DFT results

Q: What does r2SCAN+rVV10 give for cubic LiBr (100)/cubic SrZrO3 (100)?
A: The work of separation is 0.837 J/m², the shortest distance across is 1.82 Å and the interface dipole is 2.08 eV.

Q: What does r2SCAN+rVV10 give for orthorhombic FeSe2 (010)/hexagonal K3Sb (10-11)?
A: The work of separation is 0.872 J/m², the shortest distance across is 2.71 Å and the interface dipole is 3.24 eV.

Task: estimate the r2SCAN+rVV10 result for trigonal Ti2O (0001)/rhombohedral Y2C (0001).
Answer: work of separation 3.12 J/m², shortest distance across 2.16 Å and contact potential 1.06 eV

Q: What does r2SCAN+rVV10 give for hexagonal Re (10-10)/olivine-type BeAl2O4 (100) (remark: this method failed a lab check: work of separation)?
A: The work of separation is 2.86 J/m².

Task: estimate the r2SCAN+rVV10 result for cubic MgS (100)/hexagonal ZnO (10-10).
Answer: work of separation 0.965 J/m², shortest distance across 2.07 Å and interface dipole -0.482 eV

Task: estimate the r2SCAN+rVV10 result for tetragonal La2O2Te (101)/cubic GaAs (111)B, coincidence cell 2.
Answer: work of separation 1.21 J/m², shortest distance across 1.90 Å and interface dipole -3.23 eV

Q: What does r2SCAN+rVV10 give for AlB2-type ThNi2 (10-11)/orthorhombic Cu2SnTe3 (121)?
A: The work of separation is 2.07 J/m², the shortest distance across is 2.45 Å and the contact potential is -1.59 eV.

Task: estimate the r2SCAN+rVV10 result for the NiAl (110)–tetragonal zirconia-type HfO2 (001) interface (remark: this method failed a lab check: a work of adhesion's change between two substrates).
Answer: work of separation 0.900 J/m², work of adhesion (at most twice the metal's surface energy) 0.904 J/m² and contact angle 123 degrees

Q: What does r2SCAN+rVV10 give for cubic Cs2PtCl6 (100)/tetragonal AgInSe2 (110), coincidence cell 2?
A: The work of separation is 0.231 J/m², the shortest distance across is 2.63 Å and the interface dipole is -1.33 eV.

Task: estimate the r2SCAN+rVV10 result for cubic AlAs (110)/tetragonal AuI (001).
Answer: work of separation 0.187 J/m², shortest distance across 3.57 Å and interface dipole 0.0784 eV

Q: What does r2SCAN+rVV10 give for orthorhombic Ru4Si3 (001)/cubic GeTe (100) (remark: this method failed a lab check: work of separation)?
A: The work of separation is 2.09 J/m².

Q: What does r2SCAN+rVV10 give for P63/mmc NiSb(0001) on P63/mmc TlInS2(0001) (remark: this method failed a lab check: work of separation)?
A: The work of separation is 1.08 J/m².

Task: estimate the r2SCAN+rVV10 result for orthorhombic As2SO6 (001)/tetragonal SnO2 (101).
Answer: work of separation 0.707 J/m², shortest distance across 1.93 Å and interface dipole 0.174 eV

Task: estimate the r2SCAN+rVV10 result for trigonal HfS2 (0001)/rhombohedral InSe (0001).
Answer: work of separation 0.239 J/m², shortest distance across 3.49 Å and interface dipole 0.0967 eV

Task: estimate the r2SCAN+rVV10 result for cubic TiIr3 (100)/hexagonal MoC (10-10).
Answer: work of separation 5.72 J/m², shortest distance across 1.90 Å and contact potential -0.279 eV

Task: estimate the r2SCAN+rVV10 result for stannite Cu2CdSnTe4 (001)/zinc-blende ZnTe (100).
Answer: work of separation 0.912 J/m², shortest distance across 2.54 Å and interface dipole -0.549 eV

Task: estimate the r2SCAN+rVV10 result for cubic BaZrO3 (100)/tetragonal ZrO2 (001).
Answer: work of separation 1.52 J/m², shortest distance across 1.99 Å and interface dipole -0.907 eV

Task: estimate the r2SCAN+rVV10 result for F-43m CdS(110) on C2/c Ba2ZnO3(010).
Answer: work of separation 0.531 J/m², shortest distance across 2.16 Å and interface dipole 1.87 eV

Q: What does r2SCAN+rVV10 give for cubic ZrB12 (110)/cubic VN (100)?
A: The work of separation is 2.23 J/m², the shortest distance across is 1.51 Å and the contact potential is 0.393 eV.

Q: What does r2SCAN+rVV10 give for hexagonal KSnAs (10-10)/tetragonal BaTiO3 (100)?
A: The work of separation is 0.937 J/m², the shortest distance across is 2.17 Å and the interface dipole is -1.08 eV.

Task: estimate the r2SCAN+rVV10 result for P63/mmc Ta2GaC(0001) on Fm-3m BaTe(100) (remark: this method failed a lab check: work of separation).
Answer: work of separation 1.38 J/m²

Task: estimate the r2SCAN+rVV10 result for Pm-3m RuAl(110) on Fm-3m Al(110), fit 3.
Answer: work of separation 3.68 J/m², shortest distance across 2.41 Å and contact potential 0.614 eV

Task: estimate the r2SCAN+rVV10 result for trigonal BaMg2As2 (0001)/cubic GaAs (110).
Answer: work of separation 0.734 J/m², shortest distance across 2.52 Å and interface dipole -1.25 eV

Task: estimate the r2SCAN+rVV10 result for cubic TiNiSn (110)/zinc-blende AlSb (100), coincidence cell 2.
Answer: work of separation 1.93 J/m², shortest distance across 2.31 Å and interface dipole -0.338 eV